Computed values

- gaseous TiO, name: titanium monoxide: binary-encounter-Bethe (BEB) theory on G0W0 levels//ωB97X-D3(BJ) (remark: not checked against measurements) 50 eV total electron ionisation (EI) cross-section 6.14 Å², 70 eV total electron ionisation (EI) cross-section 6.35 Å², 100 eV total electron ionisation (EI) cross-section 6.20 Å², 200 eV total electron ionisation (EI) cross-section 5.06 Å², 500 eV total electron ionisation (EI) cross-section 3.09 Å², 1000 eV total electron ionisation (EI) cross-section 1.90 Å²
- zinc blende AlN with B on 12.5% of the cation sites and La on 12.5% of the cation sites, stress-free, one quasi-random Al36B6La6N48 cell: r²SCAN+rVV10 cell volume per cation 22.03 Å³